Calculated properties

compound; symmetry; theory; remark; result
Zn3CuS4; P-43m; DFT-HSE06; doubtful: the average over energy may be far from the value at the Fermi level itself, and can even change the other way; electronic density of states near the Fermi level (within about 0.4 eV) 0.459 states/eV per atom
monoclinic BaSrSH2; C2/m; DFT (LDA); doubtful: it includes the strain energy of another functional's geometry; E_f -1.25 eV atom⁻¹